DFT results

PBE0 run on monoclinic HfO2 in P21/c, Sn on Hf's site next to interstitial N (remark: N_i can rearrange into a lower defect) finished: pairing energy (Sn_Hf⁰ + N_i⁺³ → (Sn_Hf–N_i)⁺³, positive if bound) = 0.42 eV, pairing energy (Sn_Hf⁰ + N_i⁺² → (Sn_Hf–N_i)⁺², positive if bound) = 0.12 eV, pairing energy (Sn_Hf⁰ + N_i⁺¹ → (Sn_Hf–N_i)⁺¹, positive if bound) = 0.12 eV, pairing energy (Sn_Hf⁰ + N_i⁰ → (Sn_Hf–N_i)⁰, positive if bound) = 0.27 eV, pairing energy (Sn_Hf⁰ + N_i⁻¹ → (Sn_Hf–N_i)⁻¹, positive if bound) = 0.32 eV
HSE06 run on alpha-quartz silica in P3_221, arsenic-boron pair (As_Si–B_Si) finished: pairing energy (Fermi energy at the valence band edge, positive if bound) = -0.02 eV, pairing energy (Fermi energy at mid-gap, positive if bound) = 1.42 eV, pairing energy (neutral defects, positive if bound) = 3.97 eV
PBE0 run on β-gallium oxide in C2/m, carbon-fluorine pair (C_O–F_O) (remark: C_O–F_O(+5) may not be converged) finished: pairing energy (C_O⁺⁴ + F_O⁺¹ → (C_O–F_O)⁺⁵, positive if bound) = -1.19 eV
HSE06 run on monoclinic HZO in Pc, silicon-hydrogen pair (Si_Hf–H_i), an ordered alloy (remark: some electrons of Si_Hf(-2) may be the host's own) finished: pairing energy (Fermi energy at the conduction band edge, positive if bound) = 0.26 eV
PBE0 run on baddeleyite (zirconia), titanium-vacancy pair (Ti_Zr–V_Zr) (remark: the host may rearrange around Ti_Zr–v_Zr(-2); Ti_Zr–v_Zr can rearrange into a lower defect; the host may rearrange around v_Zr(-2); v_Zr can rearrange into a lower defect) finished: pairing energy (Ti_Zr⁰ + V_Zr⁻² → (Ti_Zr–V_Zr)⁻², positive if bound) = 0.62 eV
r²SCAN run on diamond-cubic Ge in Fd-3m, S on Ge's site next to interstitial O finished: pairing energy (S_Ge⁺² + O_i⁰ → (S_Ge–O_i)⁺², positive if bound) = 0.41 eV, pairing energy (S_Ge⁺¹ + O_i⁰ → (S_Ge–O_i)⁺¹, positive if bound) = 0.40 eV, pairing energy (S_Ge⁰ + O_i⁰ → (S_Ge–O_i)⁰, positive if bound) = 0.39 eV
PBE0 run on sapphire (alumina), calcium-yttrium pair (Ca_Al–Y_Al) finished: pairing energy (Ca_Al⁺¹ + Y_Al⁺¹ → (Ca_Al–Y_Al)⁺², positive if bound) = 0.06 eV, pairing energy (Ca_Al⁺¹ + Y_Al⁰ → (Ca_Al–Y_Al)⁺¹, positive if bound) = 0.15 eV, pairing energy (Ca_Al⁰ + Y_Al⁰ → (Ca_Al–Y_Al)⁰, positive if bound) = 0.26 eV, pairing energy (Ca_Al⁻¹ + Y_Al⁰ → (Ca_Al–Y_Al)⁻¹, positive if bound) = 0.07 eV
r²SCAN run on aluminum nitride, zirconium-hydrogen pair (Zr_Al–H_i) finished: pairing energy (Zr_Al⁺¹ + H_i⁺¹ → (Zr_Al–H_i)⁺², positive if bound) = -0.32 eV, pairing energy (Zr_Al⁺¹ + H_i⁻¹ → (Zr_Al–H_i)⁰, positive if bound) = 1.30 eV, pairing energy (Zr_Al⁰ + H_i⁻¹ → (Zr_Al–H_i)⁻¹, positive if bound) = 0.79 eV